Calculated properties

compound & case & functional & remark & ground-state Bader charge of Te [e] & Bader charge difference Δq of Te (defective minus pristine crystal) [e] \\
\hline
CdTe & Te vacancy defect, charge 0, atom: Te with 4 Cd at 2.81 to 2.99 Å, 4.5 Å from the defect & DFT (r2SCAN) & the vacancy's electrons may be shared out unevenly & -0.60 & 0.00 \\